Calculations on Mg2Zr6N9 (C2/m) (elements: metals) with r2SCAN yield a minimum anti-site pair energy of 0.29 eV.

With r2SCAN, we obtain for intermetallic Y3Co7Au2 (Pmma) (elements: metals) a minimum anti-site pair energy of 0.93 eV.

Calculations on SrLaMnTaO6 (P21) (elements: metals) with r2SCAN+U yield a minimum anti-site pair energy of 0.20 eV.

Calculations on half-Heusler LuPtSb (F-43m) (elements: metals) with r2SCAN (remark: another defect is cheaper) yield a minimum anti-site pair energy of 4.95 eV.

Calculations on Mn4GaAlC2 (P-6m2) with r2SCAN yield a minimum anti-site pair energy of 0.01 eV.

With r2SCAN, we obtain for intermetallic Sc3Ni (Cmcm) (elements: metals) a minimum anti-site pair energy of 1.36 eV.

Calculations on Ta4FeSiB2 (I4/mcm) (elements: metals) with r2SCAN yield a minimum anti-site pair energy of 1.46 eV.

With r2SCAN+rVV10, we obtain for the mercury molybdenum telluride HgMoTe2 (P63/mmc) (elements: metals) a minimum anti-site pair energy of 1.65 eV.